{"compound": "4H-SiC(0001), with one H on each top Si atom", "system": "etch step (*C)3SiH + HF(g) + H2O(g) → (*C)3SiF + H2(g) + H2O(g) (HF replacing H, with H2O as the proton's relay), 0.98 nm² cell", "method": "transition-state theory on HSE06-D3(BJ)//r2SCAN+rVV10 with a CCSD(T) cluster correction", "remark": "r2SCAN+rVV10 missed its lab check on barriers; on the hexagonally stacked one of this polytype's two terraces", "log10 of the rate constant of crossing the barrier in s⁻¹ (from the adsorbed state, 25 °C)": -17.3, "log10 of the rate constant of crossing the barrier in s⁻¹ (from the adsorbed state, 250 °C)": -5.6, "log10 of the rate constant of crossing the barrier in s⁻¹ (from the adsorbed state, 600 °C)": 0.5}
{"compound": "(0001) surface of GaN, hydrogen-terminated away from the reaction site", "system": "reaction CH3* + H* → CH4(g) (recombinative desorption) at two neighbouring top atoms (Sc-CH3 and Ga-H), 75% H coverage of the top-layer atoms, lateral cell area 1.05 nm²", "method": "transition-state theory on r2SCAN+rVV10", "remark": "this method missed its lab check on barriers", "log10 of the rate constant of crossing the barrier in s⁻¹ (700 °C)": 5.9, "log10 of the rate constant of crossing the barrier in s⁻¹ (900 °C)": 7.1, "log10 of the rate constant of crossing the barrier in s⁻¹ (1100 °C)": 7.9}
{"compound": "a-SiO₂ with 4.1 OH/nm²", "system": "reaction O-H* + SiHMe(OEt)2 → O-SiHMe(OEt)* + EtOH (first ligand exchange), 1.45 nm² supercell", "method": "transition-state theory on ωB97M-V//r2SCAN+rVV10", "remark": "r2SCAN+rVV10 missed its lab check on barriers; one patch of a glass that a learned potential made", "log10 of the rate constant of crossing the barrier in s⁻¹ (from the adsorbed state, 100 °C)": -3.9, "log10 of the rate constant of crossing the barrier in s⁻¹ (from the adsorbed state, 200 °C)": -0.4, "log10 of the rate constant of crossing the barrier in s⁻¹ (from the adsorbed state, 300 °C)": 1.9, "log10 of the rate constant of crossing the barrier in s⁻¹ (from the adsorbed state, 400 °C)": 3.5}
{"compound": "β-Si₃N₄(0001) surface with 6.0 NH₂/nm² and 6.0 NH/nm²", "system": "reaction N-Hf(NMe2)3* + N2H4 → N-Hf(NMe2)2(NHNH2)* + HNMe2 (co-reactant's ligand exchange; following N-H* + Hf(NMe2)4 → N-Hf(NMe2)3* + HNMe2; the grafted Hf is bonded to one NH and one NH2 of the surface), 1.50 nm² supercell", "method": "transition-state theory on RPBE//r2SCAN+rVV10", "remark": "r2SCAN+rVV10 missed its lab check on barriers; a higher saddle may lie on the way", "log10 of the rate constant of crossing the barrier in s⁻¹ (from the adsorbed state, 100 °C)": -4.5, "log10 of the rate constant of crossing the barrier in s⁻¹ (from the adsorbed state, 200 °C)": -0.8, "log10 of the rate constant of crossing the barrier in s⁻¹ (from the adsorbed state, 300 °C)": 1.6, "log10 of the rate constant of crossing the barrier in s⁻¹ (from the adsorbed state, 400 °C)": 3.3}